Compound	Space group	Functional	Remark	Result
As4 B1 V1 Zn2	I$\bar{4}$	PET-OMAD-S (machine-learned potential)	doubtful: the cell is unstable against strain in DFT	stiffness matrix element C44 15.50 GPa
ZrSe2	P-3m1	PBE+D3(BJ)	doubtful	stiffness matrix element C44 14.61 GPa; Poisson's ratio from the Hill-averaged bulk and shear moduli 0.166
ordered Mg$_{0.5}$Zn$_{0.5}$O	P3m1	PBEsol	-	stiffness matrix element C44 43.11 GPa; Poisson's ratio from the Hill-averaged bulk and shear moduli 0.352; longitudinal wave velocity of the polycrystalline aggregate 6.635 km s⁻¹; v$_t$ (polycrystal) 3.167 km s⁻¹; elastic Debye temperature θ$_D$ 465.4 K
TiNi3-type ThPd$_3$	P6$_3$/mmc	MACE-MPA-0 (machine-learned potential)	-	stiffness matrix element C44 50.11 GPa; Poisson's ratio from the Hill-averaged bulk and shear moduli 0.343; longitudinal wave velocity of the polycrystalline aggregate 4.186 km s⁻¹; v$_t$ (polycrystal) 2.044 km s⁻¹; elastic Debye temperature θ$_D$ 257.5 K
Sn4S5Se3	R3m	PET-OMat-S (machine-learned potential)	-	stiffness matrix element C44 22.70 GPa; Poisson's ratio from the Hill-averaged bulk and shear moduli 0.226; longitudinal wave velocity of the polycrystalline aggregate 3.810 km s⁻¹; v$_t$ (polycrystal) 2.267 km s⁻¹; elastic Debye temperature θ$_D$ 253.5 K
Mo1 N2 Ti1	P$\bar{6}$	PET-OMat-S (machine-learned potential)	-	stiffness matrix element C44 141.2 GPa
ordered ZnS$_{0.25}$Se$_{0.25}$Te$_{0.5}$	P3m1	Stillinger-Weber (force field)	-	stiffness matrix element C44 27.32 GPa; Poisson's ratio from the Hill-averaged bulk and shear moduli 0.324; longitudinal wave velocity of the polycrystalline aggregate 5.013 km s⁻¹; v$_t$ (polycrystal) 2.555 km s⁻¹; elastic Debye temperature θ$_D$ 291.8 K
Co1 Mn1 Ni6	P4/mmm	MEAM (force field)	-	stiffness matrix element C44 109.9 GPa